orthorhombic ZrSn [Pnma, orthorhombic] / DFT-r2SCAN / interband contribution to ε2 at 0.5 eV: 67 / interband contribution to ε2 at 0.75 eV: 46 / interband contribution to ε2 at 1 eV: 33 / interband contribution to ε2 at 1.25 eV: 27 / interband contribution to ε2 at 1.5 eV: 22 / interband contribution to ε2 at 2 eV: 17
rhombohedral TlCu₃Te₃ [R3̄, rhombohedral] / r²SCAN+rVV10 / interband contribution to ε2 at 0.5 eV: 51 / interband contribution to ε2 at 0.75 eV: 28 / interband contribution to ε2 at 1 eV: 14 / interband contribution to ε2 at 1.25 eV: 8.0 / interband contribution to ε2 at 1.5 eV: 4.7 / interband contribution to ε2 at 2 eV: 3.0
monoclinic Sr₄Sn₅Si₂ [P2/m, monoclinic] / DFT-r2SCAN / interband contribution to ε2 at 0.5 eV: 43 / interband contribution to ε2 at 0.75 eV: 38 / interband contribution to ε2 at 1 eV: 28 / interband contribution to ε2 at 1.25 eV: 25 / interband contribution to ε2 at 1.5 eV: 21 / interband contribution to ε2 at 2 eV: 16